Compound	Symmetry	Case	Functional	Remark	Result
amorphous gallium zinc oxide with an atomic Ga:Zn ratio of 1:5	-	O atom (of a hydroxyl; neighbours Zn at 2.06 Å (which has 5 O), Zn at 2.07 Å (4 O), Zn at 2.10 Å (3 O); H at 0.970 Å; 0.97 Å from the defect) at interstitial H (charge -1; as a hydroxyl; nearest metals Zn at 2.3 Å, Zn at 2.3 Å, Zn at 2.4 Å, Zn at 2.4 Å and Zn at 2.5 Å)	HSE06 ΔSCF on r2SCAN geometries	a learned potential made the glass; it may ionize in a larger cell; metals trap two of the electrons, and in HSE06 such forms are almost never as stable as charge +1; includes a lasting rearrangement of the glass; without the cell's charged background, about 0.2 eV higher per unit of positive charge	O 1s core-level shift (CLS) from the mean O binding energy in the pristine film 0.59 eV
acetic acid adsorbed on fluorinated hexagonal La2O3(0001), with 15.0 F per nm²	-	molecularly adsorbed at 0.83 per nm²	ωB97M-V//r2SCAN+rVV10	not checked against measurements; one of several forms of this termination; the surface is metastable, as it has a lower form	adsorption energy (negative if bound) -1.11 eV
an extra B atom in amorphous Al60Ti40	-	in one cell, at the most stable site, with nearby atoms Al 2.19, Al 2.22, Al 2.25, Al 2.32, Ti 2.35, Ti 2.41, Ti 2.44, Ti 2.64 Å away	r2SCAN	a learned potential made the glass	Bader charge on B -3.01 e; approximate partial atomic volume of boron 0.3 Å^3; change in net moment of the cell on inserting boron -0.72 Bohr magnetons; maximum atomic displacement in the host (occurring for Al) 0.47 Å
amorphous indium gallium oxide with an atomic In:Ga ratio of 2:1	-	O atom (of those within 4 Å) whose 1s level changes most at an O vacancy (charge 0)	r2SCAN ΔSCF	not checked against measurements; a learned potential made the glass; some sites may ionize in a larger cell; some sites aren't minima in HSE06; some sites include a lasting rearrangement of the glass	mean O 1s core-level binding-energy shift over 29 sites (relative to the O mean in the defect-free film) 0.04 eV; lowest O 1s core-level shift among 29 sites, relative to the mean O 1s binding energy of the defect-free film -0.62 eV; O 1s core-level shift (CLS) from the mean O 1s BE of the defect-free film, maximum across 29 sites 0.87 eV; site-to-site variation (1σ) in the O 1s core-level shift across 29 sites 0.41 eV; mean O 1s binding-energy shift of the 4 sites coordinated by 2 In and 1 Ga, referenced to the mean for O in the defect-free film -0.38 eV; mean O 1s binding-energy shift of the 6 sites coordinated by 2 In and 2 Ga, referenced to the mean for O in the defect-free film 0.16 eV
tetragonal GaAlSb2 (gallium aluminum antimonide)	P-4m2, tetragonal	Ga-site W, alloy with an ordered atomic arrangement	HSE06	-	ZPL (h⁺ capture at q = 0) 0.63 eV; E_rel (h⁺ capture at q = 0) 0.09 eV; free-to-bound emission peak (radiative hole capture, initial q = 0) 0.54 eV; emission bandwidth at 300 K for hole capture by a center of charge 0 0.16 eV
baddeleyite-type HfO2	-	complex formed by Hf-site Y and Cu in an interstitial position, charge-state-specific ground-state geometry	r2SCAN	the supercell may bias an open shell's anisotropy; not checked against measurements	lowest principal elastic dipole moment at charge +1 and EF = Ev (positive sign: defect expands the lattice) 10.6 eV; intermediate principal component of the defect elastic dipole in charge state +1, Fermi energy at the valence-band maximum, positive for a defect that expands the host 16.3 eV; largest elastic dipole eigenvalue at charge +1, Fermi energy at the valence-band maximum (positive if the lattice expands) 23.4 eV
non-crystalline In–Ga–Zn oxide with [In]:[Ga]:[Zn] = 4:1:1	-	In atom (neighbours O at 2.14, 2.16, 2.16, 2.21, 2.34 and 2.39 Å; nearest metal Zn at 3.07 Å; 2.65 Å from the defect) at interstitial H (charge +1; as a hydroxyl; nearest metals In at 2.5 Å, In at 2.6 Å, In at 2.6 Å, In at 2.7 Å and Ga at 2.8 Å)	r2SCAN	not checked against measurements; a learned potential made the glass; without the cell's charged background, about 0.2 eV higher per unit of positive charge; with the core hole its sign may differ	In 1s binding energy shift in the initial-state approximation, relative to the In mean in the pristine film 0.56 eV; In 1s binding energy shift without final-state effects, relative to the same atom in the absence of the defect 0.38 eV
wurtzite AlN	P63mc	Si on Al's site next to interstitial N, charge +1, spin 1/2, about Cs symmetry, nucleus: N with 1 N at 1.35 Å, 1 Si at 1.70 Å and 3 Al at 2.17 to 2.24 Å, part of the defect and with the most spin	HSE06	-	isotropic part of the nitrogen-14 hyperfine tensor 16.1 MHz; axial part b of the ¹⁴N hyperfine interaction (A∥ = a_iso + 2b) 25.6 MHz; e²Qq/h (¹⁴N) -4.46 MHz; asymmetry parameter η 0.19; net unpaired spin inside the atomic Voronoi polyhedron 0.486 electrons; l = 0 projected spin population in the atom's PAW sphere 0.011 electrons
amorphous Ga-Zn oxide (Ga:Zn = 5:1)	-	O atom (bonded to 2 Ga and 1 Zn; 3.53 Å from the defect) at interstitial H (charge -1; as a hydroxyl; nearest metals Ga at 2.4 Å, Ga at 2.5 Å, Ga at 2.9 Å, Ga at 3.0 Å and Ga at 3.2 Å)	HSE06 on r2SCAN geometries	such values missed their lab check; a learned potential made the glass; metals trap two of the electrons; includes a lasting rearrangement of the glass; the sign means little, as η is near 1	¹⁷O quadrupole coupling constant (C_Q) -5.32 MHz
rearranged, initially bare monoclinic ZrO2(001) surface at an adsorbed HF coverage of 11.2 nm⁻²	-	removal of one surface atom as ZrF4(g), periodic surface cell, 1.07 nm² in area	HSE06//r2SCAN+rVV10	not checked against measurements; a rebuilt layer, which a real surface needn't reach; an upper bound	ΔE_rem (minimum over sites found, any ligands supplied by the surface) 3.95 eV
non-crystalline In–Ga–Zn oxide with [In]:[Ga]:[Zn] = 3:1:1	-	O atom (bonded to 1 In, 1 Ga and 1 Zn; to 2 In, 1 Ga and 1 Zn without the defect; 2.61 Å from the defect) at an O vacancy holding one H (charge -1; as H on metal; the missing O was bonded to 2 In and 2 Zn; nearest metals Zn at 1.7 Å, Zn at 1.9 Å, In at 2.4 Å, Zn at 2.5 Å and Ga at 3.2 Å)	r2SCAN	not checked against measurements; a learned potential made the glass; it may ionize in a larger cell; metals trap two of the electrons, and in HSE06 such forms are almost never as stable as charge +1; includes a lasting rearrangement of the glass; without the cell's charged background, about 0.2 eV higher per unit of positive charge; with the core hole its sign may differ	O 1s binding energy shift in the initial-state approximation, relative to the O mean in the pristine film 0.17 eV; O 1s binding energy shift without final-state effects, relative to the same atom in the absence of the defect 0.04 eV
non-crystalline In–Ga–Zn oxide with [In]:[Ga]:[Zn] = 3:2:1	-	O atom (bonded to 2 In, 1 Ga and 1 Zn; 3.89 Å from the defect) at an O vacancy (charge +2; the missing O was bonded to 2 In, 1 Ga and 1 Zn; nearest metals Ga at 2.0 Å, In at 2.1 Å, Zn at 2.2 Å, In at 2.2 Å and In at 3.4 Å)	r2SCAN	such values missed their lab check; a learned potential made the glass	¹⁷O quadrupole coupling constant (C_Q) -3.15 MHz; electric field gradient asymmetry parameter 0.60
tetragonal O3SrTi	I4/mcm, tetragonal	Ti-site Ir, charge +1, spin 1, about C1 symmetry, nucleus: O with 1 Ti at 1.94 Å, 1 Ir at 1.98 Å and 2 Sr at 2.68 to 2.69 Å, 1.98 Å from the atom with the most spin	HSE06	some of the distortion may be the host's own	¹⁷O hyperfine coupling (Axx + Ayy + Azz)/3 -0.90 MHz; A_dip(¹⁷O) (A∥ = A_iso + 2A_dip) -4.01 MHz; eQV_zz/h at the ¹⁷O nucleus -5.61 MHz; asymmetry parameter η 0.23; net unpaired spin inside the atomic Voronoi polyhedron 0.045 electrons; atomic p spin population ρp (PAW sphere) 0.030 electrons
elementary reaction Ni(CH3N(CH2)CH2CH2N(CH3)CH3)Cl2* → NiCl2* + CH3N(CH2)CH2CH2N(CH3)CH3* on the Al termination of NiAl(100)	-	-	rev-vdW-DF2	this method puts whole depositions too far uphill	reaction energy for separately adsorbed reactants and products 0.18 eV
hydrogen interstitial (H_i) in the vicinity of the monolayer WS2/a-HfO2 interface	-	depth of 5.6 Å in amorphous HfO2 from interface 2, 1 O neighbor(s) in charge state +1, 3 Hf neighbor(s) in charge state -1	HISS	one site in one model; one charge is only metastable; the H stays a proton, with its electrons on the stack's own atoms; its depth differs with its charge; the same calculation in HSE06 missed its lab check	CTL (+1/0) referenced to the VBM of single-layer WS2 4.85 eV
zinc-blende AsGa	-	complex formed by Ga-site Mg and As-site O, charge 0, Cs symmetry, local vibrational mode: the 2nd highest of 4	r2SCAN	-	ν_harm(¹⁸O) − ν_harm(¹⁶O) for isotopic substitution of the defect O -23.6 cm⁻¹